Calculated properties

We ran B2GP-PLYP-D3(BJ)//ωB97X-D3(BJ) on the gas-phase dissociative electron attachment e⁻ + Si(GeH3)(NMe2)3 → Si(NMe2)3⁻ + GeH3 (remark: not checked against measurements) and found that its 0 K thermochemical limit for the reaction is 2.34 eV.

When the gas-phase dissociative ionization e⁻ + LaCl2(NHtBu) → LaCl2 + NHtBu⁺ (rearranged) + 2 e⁻ is calculated with PBE0-D3(BJ)//ωB97X-D3(BJ) (remark: not checked against measurements), the 0 K thermochemical limit for the reaction is 8.82 eV.

We ran PBE0-D3(BJ)//ωB97X-D3(BJ) on the gas-phase dissociative electron attachment e⁻ + ScEt3 → ScEt2 + C2H5⁻ (remark: not checked against measurements) and found that its 0 K thermochemical limit for the reaction is 3.15 eV.

We ran ωB97M-V//ωB97X-D3(BJ) on the gas-phase dissociative electron attachment e⁻ + CrCp(NH2) → Cr(NH2)⁻ + Cp (remark: not checked against measurements) and found that its 0 K thermochemical limit for the reaction is 2.89 eV.

We ran CCSD(T)//ωB97X-D3(BJ) on the gas-phase ion-pair formation e⁻ + Ta(NtBu)Cl → Ta(NtBu)⁺ + Cl⁻ + e⁻ (remark: not checked against measurements; a ground state's spin is unsure) and found that its 0 K thermochemical limit for the reaction is 7.86 eV.

We ran r²SCAN-D4//ωB97X-D3(BJ) on the gas-phase dissociative electron attachment e⁻ + As(NH2)(OtBu)2 → As(NH2)(OtBu)⁻ + OtBu (remark: not checked against measurements) and found that its 0 K thermochemical limit for the reaction is 2.31 eV.

We ran PBE0-D3(BJ)//ωB97X-D3(BJ) on the gas-phase dissociative ionization e⁻ + CoCp(CO)(NMe3) → Co(CO)(NMe3) + Cp⁺ + 2 e⁻ (remark: not checked against measurements; a ground state's spin is unsure) and found that its 0 K thermochemical limit for the reaction is 11.14 eV.

We ran PBE0-D3(BJ)//ωB97X-D3(BJ) on the gas-phase dissociative electron attachment e⁻ + SbH(NEtMe)2 → SbH(NEtMe)⁻ + NEtMe (remark: not checked against measurements) and found that its 0 K thermochemical limit for the reaction is 0.92 eV.

We ran CCSD(T)//ωB97X-D3(BJ) on the gas-phase dissociative ionization e⁻ + MgCl(NEtMe) → MgCl + NEtMe⁺ (rearranged) + 2 e⁻ (remark: not checked against measurements) and found that its 0 K thermochemical limit for the reaction is 8.25 eV.

When the gas-phase dissociative electron attachment e⁻ + Mg(OH)(dmap) → Mg(OH) + dmap⁻ (dmap: 1-dimethylamino-2-propoxo) is calculated with PBE0-D3(BJ)//ωB97X-D3(BJ) (remark: not checked against measurements), the 0 K thermochemical limit for the reaction is 2.93 eV.

We ran CCSD(T)//ωB97X-D3(BJ) on the gas-phase dissociative ionization e⁻ + PdCp(allyl) → Pd(allyl) + Cp⁺ + 2 e⁻ (remark: not checked against measurements) and found that its 0 K thermochemical limit for the reaction is 11.92 eV.

When the gas-phase dissociative ionization e⁻ + SbMe2(NiPr2) → SbMe2 + NiPr2⁺ (rearranged) + 2 e⁻ is calculated with ωB97M-V//ωB97X-D3(BJ) (remark: not checked against measurements), the 0 K thermochemical limit for the reaction is 6.79 eV.

We ran CCSD(T)//ωB97X-D3(BJ) on the gas-phase ion-pair formation e⁻ + GeCl2(PMe3) → GeCl2⁻ + PMe3⁺ + e⁻ (remark: not checked against measurements) and found that its 0 K thermochemical limit for the reaction is 7.51 eV.

We ran ωB97M-V//ωB97X-D3(BJ) on the gas-phase ion-pair formation e⁻ + Hf(NHtBu)(OMe)3 → Hf(NHtBu)(OMe)2⁺ (rearranged) + OCH3⁻ + e⁻ (remark: not checked against measurements) and found that its 0 K thermochemical limit for the reaction is 9.17 eV.

We ran B2GP-PLYP-D3(BJ)//ωB97X-D3(BJ) on the gas-phase dissociative electron attachment e⁻ + Fe(C6H6)(C4H6) → Fe(C6H6)⁻ + 1,3-C4H6 (ligand: butadiene) (remark: not checked against measurements; the double hybrid and the other functionals disagree; a ground state's spin is unsure) and found that its 0 K thermochemical limit for the reaction is 3.65 eV.

We ran ωB97M-V//ωB97X-D3(BJ) on the gas-phase dissociative electron attachment e⁻ + NbCl4(OiPr) → NbCl4⁻ + OiPr (remark: not checked against measurements) and found that its 0 K thermochemical limit for the reaction is 0.57 eV.

We ran PBE0-D3(BJ)//ωB97X-D3(BJ) on the gas-phase dissociative electron attachment e⁻ + Sc(vinyl)3 → Sc(vinyl)2 + C2H3⁻ (remark: not checked against measurements) and found that its 0 K thermochemical limit for the reaction is 2.94 eV.

We ran ωB97M-V//ωB97X-D3(BJ) on the gas-phase ion-pair formation e⁻ + MgCpCl → MgCl⁺ + Cp⁻ + e⁻ (remark: not checked against measurements) and found that its 0 K thermochemical limit for the reaction is 9.48 eV.

We ran r²SCAN-D4//ωB97X-D3(BJ) on the gas-phase electron-impact dissociative ionization e + AsH2(NiPr2) → AsH2⁺ + NiPr2 + 2e (remark: not checked against measurements) and found that its 0 K thermochemical limit for the reaction is 11.57 eV.

When the gas-phase dissociative ionization e⁻ + InCl2(iPr-amd) → InCl2⁺ + iPr-amd + 2 e⁻ (iPr-amd: N,N'-diisopropylacetamidinato) is calculated with r²SCAN-D4//ωB97X-D3(BJ) (remark: not checked against measurements), the 0 K thermochemical limit for the reaction is 11.66 eV.

When the gas-phase dissociative ionization e⁻ + AlF3(PMe3) → AlF2(PMe3)⁺ + F + 2 e⁻ is calculated with CCSD(T)//ωB97X-D3(BJ) (remark: not checked against measurements), the 0 K thermochemical limit for the reaction is 12.73 eV.

When the gas-phase dissociative ionization e⁻ + AsCl2(OiPr) → AsCl2⁺ + OiPr + 2 e⁻ is calculated with ωB97M-V//ωB97X-D3(BJ) (remark: not checked against measurements), the 0 K thermochemical limit for the reaction is 11.85 eV.

When the gas-phase dissociative electron attachment e⁻ + GaMe2(SiCl3) → GaMe(SiCl3) + CH3⁻ is calculated with CCSD(T)//ωB97X-D3(BJ) (remark: not checked against measurements), the 0 K thermochemical limit for the reaction is 3.15 eV.

When the gas-phase ion-pair formation e⁻ + PdF(hfac) → Pd(hfac)⁺ + F⁻ + e⁻ (hfac: hexafluoroacetylacetonato) is calculated with PBE0-D3(BJ)//ωB97X-D3(BJ) (remark: not checked against measurements), the 0 K thermochemical limit for the reaction is 8.60 eV.

When the gas-phase dissociative electron attachment e⁻ + CrO2(OH)(OtBu) → CrO2(OH)⁻ + OtBu is calculated with PBE0-D3(BJ)//ωB97X-D3(BJ) (remark: not checked against measurements; the double hybrid and the other functionals disagree), the 0 K thermochemical limit for the reaction is 0.33 eV.

When the gas-phase dissociative ionization e⁻ + Mg(NMe2)2 → Mg(NMe2) + NMe2⁺ (rearranged) + 2 e⁻ is calculated with r²SCAN-D4//ωB97X-D3(BJ) (remark: not checked against measurements), the 0 K thermochemical limit for the reaction is 8.54 eV.

We ran PBE0-D3(BJ)//ωB97X-D3(BJ) on the gas-phase dissociative ionization e⁻ + W(vtms)(CO)4 → W(CO)4⁺ + SiMe3(vinyl) + 2 e⁻ (vtms: vinyltrimethylsilane) (remark: not checked against measurements) and found that its 0 K thermochemical limit for the reaction is 10.33 eV.

When the gas-phase dissociative ionization e⁻ + TiPh(OMe)3 → Ti(OMe)3 + Ph⁺ + 2 e⁻ is calculated with PBE0-D3(BJ)//ωB97X-D3(BJ) (remark: not checked against measurements), the 0 K thermochemical limit for the reaction is 11.02 eV.

We ran B2GP-PLYP-D3(BJ)//ωB97X-D3(BJ) on the gas-phase dissociative ionization e⁻ + TeCl(NHtBu) → TeCl + NHtBu⁺ (rearranged) + 2 e⁻ (remark: not checked against measurements) and found that its 0 K thermochemical limit for the reaction is 7.21 eV.

When the gas-phase dissociative ionization e⁻ + V(SiMe3)Cl3 → V(SiMe3)Cl2⁺ (rearranged) + Cl + 2 e⁻ is calculated with B2GP-PLYP-D3(BJ)//ωB97X-D3(BJ) (remark: not checked against measurements; spin-contaminated), the 0 K thermochemical limit for the reaction is 9.84 eV.

When the gas-phase dissociative electron attachment e⁻ + Cu(hfac)2 → Cu(hfac) + hfac⁻ (hfac: hexafluoroacetylacetonato) is calculated with ωB97M-V//ωB97X-D3(BJ) (remark: not checked against measurements), the 0 K thermochemical limit for the reaction is -0.85 eV.

We ran ωB97M-V//ωB97X-D3(BJ) on the gas-phase ion-pair formation e⁻ + Mo(CO)5(py) → Mo(CO)5⁻ + pyridine⁺ + e⁻ (py: pyridine) (remark: not checked against measurements) and found that its 0 K thermochemical limit for the reaction is 8.69 eV.